Computed values

At the DFT (r2SCAN) level, the (01-12) surface plane of rhombohedral F6 Pd1 Zn1 in R-3, #148 shows a surface energy of 0.41 J/m2.

According to DFT (r2SCAN), the (310) surface plane of cubic Al2 S4 Zn1 in Fd-3m, #227 has a surface energy of 0.71 J/m2.